Computed values

crystal & symmetry & case & method & result & observed \\
\hline
GdIn$_2$O$_4$ & P2$_1$/m, no. 11 & - & DFT (r2SCAN) & mass density 7.15 g/cm3; formation energy with respect to competing phases 56 meV atom⁻¹; cohesive energy per atom 5.26 eV/atom; N(E$_F$) 0.04 per eV per atom & - \\
BeGa$_2$Te$_2$ & I4$_1$/amd, no. 141 & - & r2SCAN+rVV10 & mass density 5.24 g/cm3; formation energy with respect to competing phases 61 meV atom⁻¹; cohesive energy per atom 3.28 eV/atom & - \\
Cu$_2$P$_2$O$_7$ & C2/c, no. 15 & - & r2SCAN+rVV10 & mass density 3.97 g/cm3; formation energy with respect to competing phases 26 meV atom⁻¹; cohesive energy per atom 5.03 eV/atom; N(E$_F$) 0.00 per eV per atom & - \\
HfZn2 & P6/mmm & - & DFT (r2SCAN) & mass density 10.38 g/cm3; cohesive energy per atom 3.38 eV/atom; N(E$_F$) 0.554 per eV per atom & - \\
Ta$_2$O$_5$ & P$\bar{3}$c1, no. 165 & - & r2SCAN+rVV10 & mass density 8.29 g/cm3; cohesive energy per atom 7.43 eV/atom & Ta2O5 (phase not stated): density = 7.8 g/cm³, cohesive energy = 7.16 eV per atom (atomization enthalpy at 298 K, from measured heats, thermochemical cycle) \\
LaMo$_2$O$_6$ & C2/m, no. 12 & - & r2SCAN+U & mass density 5.78 g/cm3; formation energy with respect to competing phases 38 meV atom⁻¹ & - \\
TaW2Ge & P42/mmc & - & DFT (r2SCAN) & mass density 16.38 g/cm3; formation energy with respect to competing phases 149 meV atom⁻¹; cohesive energy per atom 6.96 eV/atom; N(E$_F$) 0.38 per eV per atom & - \\
Y2MgO4 & Pnma & - & DFT (r2SCAN) & mass density 4.47 g/cm3; cohesive energy per atom 6.57 eV/atom & - \\
InMoO$_4$(O$_2$) & P2$_1$/c, no. 14 & - & r2SCAN+rVV10 & mass density 4.97 g/cm3; formation energy with respect to competing phases 95 meV atom⁻¹; cohesive energy per atom 4.78 eV/atom & - \\
Ca$_2$MnTc$_3$O$_9$ & Pnma, no. 62 & - & r2SCAN+U & mass density 5.61 g/cm3; formation energy with respect to competing phases 13 meV atom⁻¹ & - \\
Zn$_{11}$Fe$_2$O$_{14}$ & P2/m, no. 10 & - & r2SCAN+U & mass density 5.58 g/cm3; formation energy with respect to competing phases 16 meV atom⁻¹ & - \\
GaSe & Pnnm, no. 58 & - & vdW-DF-cx & mass density 5.51 g/cm3; formation energy with respect to competing phases 80 meV atom⁻¹ & GaSe (phase not stated): density = 5.03 g/cm³ (298 K) \\
Nb2SiO5 & P-1 & - & r2SCAN+rVV10 & mass density 5.21 g/cm3; formation energy with respect to competing phases 1 meV atom⁻¹; cohesive energy per atom 6.85 eV/atom & - \\
Mn$_2$Sn & P4/nmm, no. 129 & - & r2SCAN+rVV10 & mass density 6.85 g/cm3; cohesive energy per atom 3.52 eV/atom; N(E$_F$) 0.345 per eV per atom & - \\
BaYGaO$_4$ & Cmcm, no. 63 & without spin polarization & r2SCAN+U & mass density 6.40 g/cm3 & - \\
AuTaO$_4$ & Pmma, no. 51 & - & DFT (r2SCAN) & mass density 8.77 g/cm3; cohesive energy per atom 5.63 eV/atom & - \\
BaGa$_3$SbO$_5$ & Pm, no. 6 & - & DFT (r2SCAN) & mass density 5.38 g/cm3; formation energy with respect to competing phases 107 meV atom⁻¹; cohesive energy per atom 4.71 eV/atom; N(E$_F$) 0.03 per eV per atom & - \\
TiSi3 & P4/nmm & - & DFT (r2SCAN) & mass density 3.70 g/cm3; formation energy with respect to competing phases 226 meV atom⁻¹; cohesive energy per atom 4.86 eV/atom; N(E$_F$) 0.47 per eV per atom & - \\
WO$_3$ & R3c, no. 161 & - & r2SCAN+rVV10 & mass density 7.47 g/cm3; cohesive energy per atom 6.56 eV/atom & WO3 (P21/c): density = 7.27 g/cm³ (X-ray density), cohesive energy = 2439.8 kJ/mol (enthalpy of atomisation at 298.15 K) \\
Ga$_5$Ge$_2$ & Cmce, no. 64 & - & DFT (r2SCAN) & mass density 5.75 g/cm3; formation energy with respect to competing phases 52 meV atom⁻¹; cohesive energy per atom 3.08 eV/atom; N(E$_F$) 0.19 per eV per atom & - \\
CuAu-type CuInS$_2$ & - & - & DFT (r2SCAN) & mass density 4.74 g/cm3; formation energy with respect to competing phases -42 meV atom⁻¹; cohesive energy per atom 3.69 eV/atom & CuInS2 (chalcopyrite, I-42d): density = 4.75 g/cm³ \\
Ca$_5$GeP$_2$ & P2$_1$/c, no. 14 & - & DFT (r2SCAN) & mass density 2.65 g/cm3; formation energy with respect to competing phases 33 meV atom⁻¹; cohesive energy per atom 3.71 eV/atom & - \\
CrO$_2$ & Pmmn, no. 59 & - & r2SCAN+rVV10 & mass density 4.51 g/cm3; formation energy with respect to competing phases 179 meV atom⁻¹; cohesive energy per atom 5.21 eV/atom & CrO2 (P42/mnm): cohesive energy = 5.16 eV per atom; CrO2 (tetragonal, P42/mnm): density = 4.89 g/cm³ (298 K) \\
Y$_2$IrSe$_5$ & Cm, no. 8 & - & r2SCAN+rVV10 & mass density 6.29 g/cm3; formation energy with respect to competing phases 59 meV atom⁻¹; cohesive energy per atom 5.19 eV/atom; N(E$_F$) 0.06 per eV per atom & - \\
BaIrGa & P4/nmm, no. 129 & - & r2SCAN+rVV10 & mass density 8.46 g/cm3; formation energy with respect to competing phases 1 meV atom⁻¹; cohesive energy per atom 4.82 eV/atom; N(E$_F$) 0.09 per eV per atom & - \\
Ni8Ga7Ge & R3 & - & DFT (r2SCAN) & mass density 8.74 g/cm3; formation energy with respect to competing phases 1 meV atom⁻¹; cohesive energy per atom 4.20 eV/atom; N(E$_F$) 0.15 per eV per atom & - \\
Cr2NiIn & P4mm & - & DFT (r2SCAN) & mass density 7.85 g/cm3; formation energy with respect to competing phases 181 meV atom⁻¹; cohesive energy per atom 3.44 eV/atom; N(E$_F$) 0.53 per eV per atom & - \\
SrAg5Bi3 & P21/m & - & DFT (r2SCAN) & mass density 9.18 g/cm3; formation energy with respect to competing phases 32 meV atom⁻¹; cohesive energy per atom 2.76 eV/atom; N(E$_F$) 0.29 per eV per atom & - \\
AlTi3N5 & I-4m2 & - & DFT (r2SCAN) & mass density 4.26 g/cm3; formation energy with respect to competing phases 191 meV atom⁻¹; cohesive energy per atom 6.12 eV/atom; N(E$_F$) 0.19 per eV per atom & - \\
YScF$_6$ & P2$_1$/m, no. 11 & - & DFT (r2SCAN) & mass density 4.44 g/cm3; cohesive energy per atom 6.01 eV/atom & - \\
AgInI$_2$ & P$\bar{4}$2$_1$m, no. 113 & - & r2SCAN+rVV10 & mass density 5.15 g/cm3; formation energy with respect to competing phases 163 meV atom⁻¹; cohesive energy per atom 2.46 eV/atom & - \\
NaLi$_2$B$_3$C$_3$ & Pnma, no. 62 & - & DFT (r2SCAN) & mass density 2.35 g/cm3; formation energy with respect to competing phases 23 meV atom⁻¹; cohesive energy per atom 5.39 eV/atom & - \\